Computed values

Within r2SCAN, tetragonal Al2SiS (I-42d) is found to have a lattice constant a of 5.539 Å, a lattice constant c of 11.25 Å, a density of 2.196 g/cm³, a mean distance to the nearest neighbour of 2.406 Å, a shortest distance from S to its first shell of neighbours of 2.420 Å and a longest distance from S to its first shell of neighbours of 2.420 Å.
Within PBEsol, SrOsIrSe6 (P312) is found to have a density of states within about 0.2 eV of the Fermi level of 0.584 states/eV per atom, a shear modulus (Hill average) of 19.32 GPa, a Young's modulus (Hill average) of 52.57 GPa, an elastic constant C11 of 133.0 GPa, an elastic constant C12 of 86.47 GPa and an elastic constant C13 of 51.08 GPa.
Within BLYP, trigonal In2AgSn2 (P3m1) is found to have a density of states within about 0.2 eV of the Fermi level of 0.524 states/eV per atom.
tetragonal Ga2SnTe (I-42d) was studied in PET-OMat-S (machine-learned potential), where its shear modulus (Hill average) equals 19.22 GPa, its Young's modulus (Hill average) equals 48.82 GPa, its elastic constant C11 equals 52.23 GPa, its elastic constant C12 equals 28.20 GPa, its elastic constant C13 equals 26.03 GPa and its elastic constant C33 equals 53.80 GPa.
orthorhombic TaRhAl (Imma) (fixed TaCuAl cell) was studied in PBEsol (remark: without LO-TO splitting), where its highest zone-center phonon equals 545 cm⁻¹.
tetragonal V4CrMn (P4/mmm) was studied in r2SCAN, where its lowest optical phonon at the zone centre (negative if imaginary) equals 79.51 cm⁻¹.
Within PBEsol, tetragonal CuGa2AsSe2 (I-4m2) (remark: doubtful) is found to have a lattice thermal conductivity along the c axis at 300 K of 8.467 W/(m K).
orthorhombic Cu2HgTiSe2Te2 (Fmm2) was studied in LDA, where its volume equals 25 Å³ per atom.
Within PET-OMat-S (machine-learned potential), RuRhInSn (F-43m) is found to have a formation energy of -0.2 eV per atom.
monoclinic Ge3Si6C (Cm) (uniaxial [001] strain of -3%) was studied in BEEF-vdW, where its energy relative to the unstrained cell equals 10.72 meV/atom and its uniaxial stress, positive in tension equals -5.921 GPa.
ZrAgCu4 (F-43m) was studied in vdW-DF3-opt2, where its density of states within about 0.2 eV of the Fermi level equals 0.554 states/eV per atom.
Within r2SCAN, tetragonal Au4Cu (I4/mmm) is found to have a resistivity from phonons at 300 K (in the basal plane) of 3.105 μΩ cm, a resistivity from phonons at 300 K (along c) of 3.656 μΩ cm, an electron-phonon coupling constant λ of 0.219 and an electrons' mean free path at 300 K of 27.73 nm.
Within r2SCAN, HfRh2Zn (P4/mmm) is found to have a formation energy of -0.9 eV per atom.
Within r²SCAN+SOC, orthorhombic AgSn4 (Ccce) is found to have a density of states within about 0.4 eV of the Fermi level of 0.438 states/eV per atom.
K3MoO3F3 (R3) was studied in PBEsol, where its electron effective mass equals 2.85 electron masses.
SrCaZnAs2 (Cmc21) (+0.8% biaxial strain in the (100) plane) was studied in r2SCAN, where its energy relative to the unstrained cell equals 0.897 meV/atom and its mean in-plane stress, positive in tension equals 0.710 GPa.
CsInBr3 (Imm2) (-1.5% biaxial strain in the (001) plane) was studied in HSE06, where its computed band gap equals 3.6 eV.
Within evGW@r²SCAN, rhombohedral RbLaAu2Br6 (R3) (fixed RbLaIn2Br6 cell) is found to have a computed band gap of 4.6 eV.
Within PBEsol, layered hexagonal MgMoN2 (under 3 GPa pressure) is found to have a shear modulus (Hill average) of 205.3 GPa, a Young's modulus (Hill average) of 493.6 GPa, an elastic constant C11 of 586.9 GPa, an elastic constant C12 of 176.0 GPa and an elastic constant C13 of 103.9 GPa.
Within LDA, Y2NiAg (Amm2) is found to have a density of states within about 0.2 eV of the Fermi level of 0.694 states/eV per atom and a mean Fermi velocity of 4.092 10⁵ m/s.
monoclinic Sr2ZnO2Cl2 (C2/m) was studied in r²SCAN+D3(BJ)-ATM, where its lowest optical phonon at the zone centre (negative if imaginary) equals 86.13 cm⁻¹, its mean electronic relative permittivity equals 3.235 and its long-wavelength refractive index (mean over directions) equals 1.799.
Within r²SCAN+SOC, PtCu (P4/nmm) is found to have a density of states within about 0.2 eV of the Fermi level of 0.568 states/eV per atom and a mean Fermi velocity of 5.295 10⁵ m/s.
cubic ScHgZnAl (F-43m) was studied in PET-OMAD-S (machine-learned potential), where its shear modulus (Hill average) equals 14.87 GPa, its Young's modulus (Hill average) equals 42.06 GPa, its elastic constant C11 equals 86.43 GPa, its elastic constant C12 equals 79.71 GPa, its elastic constant C44 equals 35.08 GPa and its Poisson's ratio (Hill average) equals 0.414.
Within SCAN0, rhombohedral LaInTe2 (R3m) (uniaxial [11-20] strain of -2%) is found to have a computed band gap of 1.6 eV.